compound; space group; system; method; remark; result
KLiNbO6Ta; C2; -; HSE06@PBE; -; calculated electronic band gap 5.66 eV
S3Se3Sn8Te2; Pm; -; DFT (LDA); -; direction-averaged hole mass mh (harmonic mean) 0.311 mₑ
half-Heusler PtSbY; -; +2% equibiaxial strain in (001); PET-OMat-S (machine-learned potential); -; lowest zone-center optical phonon frequency (negative if imaginary) 113.3 1/cm
Ge4S2SeTe; Cm; -; RPBE; doubtful: it includes the strain energy of another functional's geometry; enthalpy of formation -0.13 eV per atom
CdZnSSe; Pmm2; +1.6% uniaxial strain along [001], other dimensions held; DFT-PBE; -; "strain energy per atom 1.181 meV/atom; uniaxial stress σ (positive in tension) 1.180 GPa"
BFeNi; Fmmm; [001] axis strained by +3%, remaining dimensions unchanged; DFT-PBE; -; total magnetic moment per atom 0.65 μB per atom
Ru2Co2Cu3Al7; P4mm; -; DFT-PBE; -; "electronic density of states near the Fermi level (within about 0.4 eV) 0.397 states/eV per atom; spin polarisation in the vicinity of the Fermi level 0.07 %; maximum spin magnetic moment on a single atom 0.298 μB"
ordered W0.125Mo0.875N; P2/m; -; DFT-PBE; -; "shortest Mo–X distance (X in the first shell) 2.171 Å; maximum first-shell Mo–neighbour separation r_max 2.195 Å"